First-principles data

Compound  Symmetry  System  Method  Remark  Work function [eV]
CaPd2Sn  -  film, in (100) orientation,, thickness t ≈ 8 Å (ordered-cell indices), Pb substitution at the outermost Sn sites  vdW-DF3-opt2  -  3.65
Sc2SnN  -  film, in (11-20) orientation,, thickness t ≈ 10 Å (ordered-cell indices), Y substitution at the outermost Sc sites  vdW-DF3-opt2  -  3.13
(001) orthorhombic Pt4Sn surface  Imma, No. 74  22.0-Å-thick slab  DFT-HSE06  -  4.92
(110) orthorhombic ZnSn4 surface  Ccce, No. 68  11.3-Å-thick slab  DFT-r2SCAN  -  4.21
(11-20) rhombohedral Au2SbTe surface  R-3m, No. 166  4.0-Å-thick slab  DFT-r2SCAN  -  4.69
(101) tetragonal La4YSn3 surface  I4/mcm, No. 140  8.3-Å-thick slab  DFT-HSE06  -  3.13
(110) orthorhombic Zr3AuC surface  Cmcm, No. 63  12.9-Å-thick slab  DFT-r2SCAN  -  3.11
(110) cubic CrMn2Si surface  Fm-3m, No. 225  7.8-Å-thick slab  DFT-r2SCAN  doubtful  4.85
(10-11) trigonal Ti2V4W3 surface  P-3m1, No. 164  10.2-Å-thick slab  DFT-HSE06  doubtful  3.66
Rb3Na2AuSb2  R-3m  (10-10) surface, 8.3 Å film  DFT-PBEsol  -  2.64
NiCu4Al5  P4/mmm  (110) surface, 8.3 Å film  DFT (LDA)  -  4.78
(110) tetragonal FeCo2Ni surface  P4mm, No. 99  3.5-Å-thick slab  HISS  doubtful  3.92
NbWMo2  Immm  (100) surface, 9.5 Å film  vdW-DF3-opt2  -  4.32
(100) orthorhombic Fe2CoNi3 surface  Cmmm, No. 65  6.9-Å-thick slab  DFT-r2SCAN  -  4.62
(110) cubic TaW surface  Fd-3m, No. 227  4.5-Å-thick slab  r2SCAN+SOC  -  4.63
(100) tetragonal CaRuSn surface  P4/nmm, No. 129  11.3-Å-thick slab  BLYP  -  3.29